cubic nickel monoaluminide (NiAl) in #221, K diffusing by the vacancy mechanism, on Al's site, paired with a vacancy of Al
functional: DFT (r2SCAN)
Bader charge of K (at the transition state): 0.50 e
magnetic moment of K (at the transition state): 0 μB
relaxation volume (at the transition state): 14.5 Å³
shortest K-Ni distance (at the transition state): 2.55 Å
shortest K-Al distance (at the transition state): 2.91 Å

amorphous SiO$_{2}$ surface carrying 4.1 × 10¹⁴ OH/cm², band of the symmetric C-H stretch of CH2 bonded to two C (2 modes per cell) at the reacting site after the step O-H* + SiMe3(NC4H8) → O-SiMe2(NC4H8)* + CH4, 1.5 nm² cell
functional: r²SCAN+rVV10
remark: such values missed their lab check in r2SCAN+rVV10; one small patch, and a learned potential made the glass; the product may have lower forms
harmonic wavenumber of the band's lowest mode: 3026 cm-1
harmonic wavenumber of the band's highest mode: 3038 cm-1

cubic silicon (Si) in #227, Ga on an interstitial site at the Frank sessile partial dislocation of interstitial type, Burgers vector 1/3⟨111⟩, line along ⟨110⟩, fault plane (111), core structure: 5/7 ring, with every atom fourfold, one defect per 15.4 Å of line
functional: DFT (r2SCAN)
remark: this method missed its lab check
binding energy to the dislocation (positive if they attract, Fermi level 0.16 eV above the valence band): 1.46 eV
binding energy to the dislocation (positive if they attract, Fermi level 0.42 eV above the valence band): 1.57 eV

InAs in F-43m, in hydrostatic tension
functional: HSE06 on r²SCAN geometries
remark: on a coarse k-mesh that may miss the band edges
band gap (at r2SCAN's highest stress): 0.00 eV